Calculated properties

HSE06 predicts that the (110) surface of Mo2RuCu (space group P4mm) (4.5 Å film) has a work function of 4.62 eV. PBEsol predicts that the AgAuBaGe₂(100) surface (space group I4̄m2) (d_slab = 9.1 Å) has a work function of 3.79 eV.